According to r2SCAN meta-GGA, Cu2MgSiTeSe3 (Cm) has a h⁺ polaron eff. mass of 0.66 m_e.
At the r2SCAN meta-GGA level, tetragonal Mn3As (I4/mmm) shows a density of states at the Fermi energy of 0.53 per eV per atom.
According to r2SCAN+U, gillespite-type CaCrSi4O10 (T = 300 K) has an a-axis lattice thermal conductivity of a single 100 nm grain of 2.6 W/m-K and a lattice thermal conductivity along the b axis within a single 100 nm grain of 2.6 W/m-K.
According to r2SCAN meta-GGA, rhombohedral La8RhIr3Au3 (R-3m) has a principal component of the electric field gradient at the iridium site of -4.27 ×10²¹ V/m², an Ir-site field-gradient asymmetry parameter of 0.00, a modulus of the iridium nuclear quadrupole coupling e²Qq/h of 84.2 MHz, a max. NQR freq. (Ir) of 42.1 MHz, a principal component of the electric field gradient at the gold site of -2.19 ×10²¹ V/m² and an Au-site field-gradient asymmetry parameter of 0.10.
At the HSE06+SOC level, n-type carriers in orthorhombic HfP2 (Pnma) shows an absolute Seebeck coefficient S(T = 600 K) at doping level N = 1e+20 cm⁻³ of 1 μV/K.
According to r2SCAN meta-GGA, the 193Ir Mössbauer parameters of monoclinic Y3IrSi3 (C2/m) has a nuclear quadrupole splitting of Ir of 2.23 mm/s, a principal component of the electric field gradient at the iridium site of 13.3 ×10²¹ V/m² and an Ir-site field-gradient asymmetry parameter of 0.72.
At the r2SCAN+U level, triclinic Fe3(AsO4)2(O2)4 (P-1) shows a Fe 3d electron count per atom (filled states) of 5.7, a band center ε_3d − E_VBM of occupied Fe states of -5.86 eV, an As 4s electron count per atom (filled states) of 0.5, a band center ε_4s − E_VBM of occupied As states of -9.56 eV, an As 4p electron count per atom (filled states) of 1.2 and a band center ε_4p − E_VBM of occupied As states of -5.56 eV.
According to r2SCAN+SOC, Sc3FeAg (P21/m) has a μ_orb of Fe (spins ∥ b) of 0.042 μB, a μ_orb of Ag (spins ∥ b) of 0.004 μB, an orbital magnetic moment of iron with spins along [1 0 −0.42] of 0.044 μB and an orbital magnetic moment of silver with spins along [1 0 −0.42] of 0.002 μB.
At the r2SCAN+SOC level, holes in ThPSe (P4/nmm) (remark: The undoped crystal's own electrons and holes change the coefficient by 10 μV/K or more up to 10²¹ per cm³ at 300 K, up to 10²¹ at 600 K and up to 10²¹ at 900 K, and the second set's often at heavier doping and lower temperature too. Those values hang on the overlap, and on giving electrons and holes the same relaxation time. r2SCAN can close a real gap) shows an absolute Seebeck coefficient S(T = 900 K) at doping level N = 1e+18 cm⁻³ of 3 μV/K, an absolute Seebeck coefficient S(T = 900 K) at doping level N = 1e+19 cm⁻³ of 3 μV/K, an absolute Seebeck coefficient S(T = 900 K) at doping level N = 1e+20 cm⁻³ of 3 μV/K and an absolute Seebeck coefficient S(T = 900 K) at doping level N = 1e+21 cm⁻³ of 3 μV/K.
According to r2SCAN+rVV10, Tl(0001) on a rock salt-structured MgO(001) substrate has an equilibrium interface separation deq of 3.08 angstrom.
At the r2SCAN+SOC level, Cr3S4-type Co3Se4 shows a magnetocrystalline anisotropy K of 0.19 MJ/m³ and a magnetic anisotropy ΔE of 0.14 meV per magnetic atom.
At the r2SCAN with HSE06's shift level, amorphous As41Te59 shows a calculated Tauc gap of 0.813 eV and a n(1550 nm) of 4.031.
At the r2SCAN meta-GGA level, tetragonal CaMgIrGe2 (I-4m2) shows a principal component of the electric field gradient at the iridium site of -2.47 ×10²¹ V/m², an Ir-site field-gradient asymmetry parameter of 0.00, a modulus of the iridium nuclear quadrupole coupling e²Qq/h of 48.8 MHz and a max. NQR freq. (Ir) of 24.4 MHz.
At the DD-RSH-CAM level, antisite As on the Al sublattice in cubic ordered AlSb0.75As0.25 (P-43m) shows a zero-phonon line for electron capture in charge state +1 of 0.77 eV, a relaxation energy E_rel (electron capture, initial charge +1) of 0.12 eV, an average phonon energy for electron capture in charge state +1 of 27 meV, a luminescence band maximum for radiative capture of an electron by the defect with charge +1 of 0.64 eV and a spectral width of the emission at T = 300 K (e⁻ capture, initial q = +1) of 0.20 eV.
According to r2SCAN meta-GGA, double perovskite LiLa2TaO6 has an electron polaron effective mass of 12 m_e.
According to r2SCAN meta-GGA, hexagonal Ti4AuC2P (P-6m2) has a principal component of the electric field gradient at the gold site of -30.3 ×10²¹ V/m², an Au-site field-gradient asymmetry parameter of 0.00, a modulus of the gold nuclear quadrupole coupling e²Qq/h of 401 MHz, a max. NQR freq. (Au) of 200 MHz and a principal component of the electric field gradient at the carbon site of 0.12 ×10²¹ V/m².
At the r2SCAN+rVV10 level, SrLaBi (P4/nmm) shows a P(EF) of -76 %.
At the r2SCAN with HSE06 band edges level, Ba-site Y in witherite (BaCO3) (Pnma) (at the chemical potential limit most favorable to the defect) shows a formation energy E_f of the defect with charge +1 for a Fermi level at the top of the valence band of -2.23 eV and a formation energy E_f of the defect with charge -1 for a Fermi level at the top of the valence band of 7.35 eV.
At the MS2 level, C15 MgCu2 shows a single-crystal elastic constant C33 of 148 GPa, a single-crystal elastic constant C44 of 51.6 GPa and a single-crystal elastic constant C66 of 51.6 GPa. Experiment gives MgCu2 (Fd-3m) a C44 of 42.3 GPa.
According to r2SCAN+SOC, orthorhombic VTe3 (Cmcm) has an orbital magnetic moment of vanadium with spins along [0 1 −0.48] of 0.011 μB and an orbital contribution to the V magnetic moment with spins oriented along the a axis of 0.014 μB.
At the r2SCAN meta-GGA level, monoclinic CaIrF5 (C2/c) shows a modulus of the iridium nuclear quadrupole coupling e²Qq/h of 447 MHz and a max. NQR freq. (Ir) of 244 MHz.
At the r2SCAN meta-GGA level, monoclinic RhPd2Pt2 (C2/m) shows a principal component of the electric field gradient at the platinum site of -1.32 ×10²¹ V/m² and a Pt-site field-gradient asymmetry parameter of 0.02.
At the r2SCAN meta-GGA level, tetragonal Ag2CuAsS4 (I-4) shows a square root of the c-axis mean-square displacement (MSD) of S at 298 K of 0.135 angstrom and a root mean square atomic displacement (S, ⊥ c, 298 K) of 0.122 angstrom.
At the HSE06+SOC level, hole transport in hexagonal WNiP2 (P63/mmc) shows an absolute Seebeck coefficient S(T = 300 K) at doping level N = 1e+18 cm⁻³ of -2 μV/K, an absolute Seebeck coefficient S(T = 300 K) at doping level N = 1e+19 cm⁻³ of -3 μV/K, an absolute Seebeck coefficient S(T = 300 K) at doping level N = 1e+20 cm⁻³ of -3 μV/K and an absolute Seebeck coefficient S(T = 300 K) at doping level N = 1e+21 cm⁻³ of -4 μV/K.
At the HSE06+SOC level, trigonal WSeS (P-3m1) shows a S (undoped, τ ∝ 1/DOS, 600 K) of 593 μV/K.
According to r2SCAN+SOC, monoclinic Sc2Fe2Ge2C (C2/m) has a Fe orbital magnetic moment (spin quantization axis along [201]) of 0.057 μB and a μ_orb of Fe (spins ∥ b) of 0.035 μB.
According to r2SCAN meta-GGA, the 197Au Mössbauer parameters of monoclinic PtAu2Zn8 (C2/m) has a nuclear quadrupole splitting of Au of 2.23 mm/s, a principal component of the electric field gradient at the gold site of 20.7 ×10²¹ V/m² and an Au-site field-gradient asymmetry parameter of 0.27.
According to r2SCAN meta-GGA, the 197Au Mössbauer spectrum of AuZn6Ga2 (Immm) has a nuclear quadrupole splitting of Au of -0.64 mm/s, a principal component of the electric field gradient at the gold site of -5.56 ×10²¹ V/m² and an Au-site field-gradient asymmetry parameter of 0.71.
According to r2SCAN with HSE06 band edges, Ta-site W in tetragonal AlTaO4 (I41md) has an unpaired-spin count for q = -1 of 2.
At the r2SCAN meta-GGA level, the 189Os Mössbauer parameters of trigonal SrMgOsO6 (P312) shows a quadrupole coupling eQV_zz at the Os site of -0.54 mm/s, a principal component of the electric field gradient at the osmium site of -0.76 ×10²¹ V/m² and an Os-site field-gradient asymmetry parameter of 0.00.
According to r2SCAN meta-GGA, tetragonal SrIr2Zn9 (I41/amd) has a modulus of the iridium nuclear quadrupole coupling e²Qq/h of 295 MHz and a max. NQR freq. (Ir) of 157 MHz.
At the r2SCAN+rVV10 level, Sc(0001) on Si2N2O(110) (sinoite structure) (remark: this method failed its lab check) shows a contact angle of 0 degrees.